PBEsol predicts that titanium(IV) oxide-II [No. 60] ((001) biaxial strain, ε = -0.5%) has a static dielectric constant ε0 of 66.9. When unstrained TiO2 (tetragonal) is measured, the static permittivity is 100 (at 1 MHz).
PBEsol gives Al3P2N [No. 115] a static dielectric constant ε0 of 12.1.
PBEsol predicts that SiTeS [No. 24] (remark: doubtful) has a static dielectric constant ε0 of 10.1.
r²SCAN gives Mg2Zn4Se3S2Te [P1] a static dielectric constant ε0 of 8.6.
PBEsol predicts that ordered In0.4Ga0.2Al0.4N [No. 160] (uniaxially strained by +2% along [1-100]) (remark: doubtful) has a static dielectric constant ε0 of 11.3.
PBEsol predicts that Rb3La3S3Te2Se [No. 8] has a static dielectric constant ε0 of 13.0.
PBEsol gives SrCa5O6 [C2/m] (-1.5% biaxial strain in the (001) plane) a static dielectric constant ε0 of 16.3.
PBEsol predicts that barium nickel trioxide (BaNiO3) [No. 186] (+3% axial strain along [11-20] at fixed cross-section) (remark: doubtful) has a static dielectric constant ε0 of 24.6.
r²SCAN predicts that ordered Sr0.5Ca0.5TiO3 [No. 146] has a static dielectric constant ε0 of 17.3. As measured, Sr0.5Ca0.5TiO3 (alloy) has a static permittivity of 236 (ceramic, at 1.2 GHz).
r2SCAN+D3(BJ) predicts that strontium dioxide (SrO2) [No. 63] has a static dielectric constant ε0 of 6.4.
r²SCAN gives Tl6AsPO8 [No. 143] a static dielectric constant ε0 of 12.5.
PBEsol predicts that NaLiLaYTe4 [P2/m] (remark: doubtful) has a static dielectric constant ε0 of 18.0.
SOGGA gives ordered K0.5Na0.5ZnP [No. 164] (remark: doubtful) a static dielectric constant ε0 of 13.0.
r²SCAN predicts that ordered AgAlS0.5Te0.5Se [No. 5] (+1% biaxial strain parallel to (001), zero out-of-plane strain) has a static dielectric constant ε0 of 8.9.
r2SCAN+D3(BJ)-ATM predicts that NaBC [No. 194] ((0001) biaxial strain, ε = +1.5%) has a static dielectric constant ε0 of 10.9.
PBEsol gives B6Sb5P [No. 157] (remark: doubtful) a static dielectric constant ε0 of 11.8.
PBEsol gives scheelite lutetium orthoniobate (+1% biaxial strain parallel to (001), zero out-of-plane strain) a static dielectric constant ε0 of 22.2. As measured, unstrained LuNbO4 (C2/c) has a static permittivity of 17.4 (ceramic, microwave frequency (GHz)).
r²SCAN gives ordered Cs0.5Na0.5MgSb0.5As0.5 [No. 44] a static dielectric constant ε0 of 13.6.
PBEsol predicts that RbLiZnS2 [No. 15] ((100) biaxial strain, ε = +3%) has a static dielectric constant ε0 of 10.3.
PBEsol predicts that NaLuBi2O6 [No. 146] (remark: doubtful) has a static dielectric constant ε0 of 22.0.
r2SCAN+D3(BJ) predicts that AgZnPO4 [I-4] (+1.6% biaxial strain in the (001) plane) has a static dielectric constant ε0 of 6.7.
r²SCAN predicts that cubic indium digermanate has a static dielectric constant ε0 of 19.8.
r²SCAN predicts that K2AcLaSe4 [P2/m] has a static dielectric constant ε0 of 11.6.
r²SCAN gives ordered CsK0.5Rb0.5Se [No. 115] a static dielectric constant ε0 of 6.4.